{"compound": "orthorhombic W2CrMo3", "space_group": "Amm2", "method": "rev-vdW-DF2", "remark": "doubtful: it includes the strain energy of another functional's geometry", "energy of mixing from WCr2 and WMo2 in the I4/mmm structure [meV/atom]": 34.30}